## ordered Zn<sub>0.5</sub>Cd<sub>0.5</sub>S<sub>0.5</sub>Se<sub>0.25</sub>Te<sub>0.25</sub> (space group Pm, #6)
Stillinger-Weber (force field) results
energy of mixing ΔE<sub>mix</sub> (reference states: Cd<sub>4</sub>S<sub>2</sub>SeTe and Zn<sub>4</sub>S<sub>2</sub>SeTe, both in space group Pm): 11.23 meV atom⁻¹